Simulation summary

| Formula | Symmetry | Case | Method | Work function φ [eV] |
|---|---|---|---|---|
| Ca$_{2}$Cu$_{6}$As$_{5}$ | I4/mmm | (107) surface | r2SCAN | 4.30 |
| FeCo2 | P4/mmm | (110) surface | r2SCAN | 4.87 |
| PbNdO | P4/nmm | (102) surface | r2SCAN+rVV10 | 3.39 |
| BiTeSe$_{4}$ | P2/m | (20-1) surface | r2SCAN+rVV10 | 4.90 |
| Mo$_{3}$Si$_{4}$ | I4/mmm | (112) surface | r2SCAN | 4.15 |
| Hf$_{2}$Fe$_{3}$Si | P6$_{3}$/mmc | (10-12) surface | r2SCAN+rVV10 | 3.66 |
| SrNiPdBi2 | P21/m | (010) surface, no spin | r2SCAN | 3.84 |
| half-Heusler ScPtSb | F-43m | (110) surface | r2SCAN | 3.90 |
| ReRh$_{2}$Pt$_{2}$ | C2/m | (21-1) surface | r2SCAN | 5.29 |
| Zr5Al3N | P63/mcm | (10-10) surface | LDA | 4.67 |
| Ti$_{10}$Ga$_{3}$Sb$_{3}$ | P-62m | (10-10) surface | r2SCAN | 4.40 |
| FeIr5 | Cmmm | (130) surface | r2SCAN+rVV10 | 5.04 |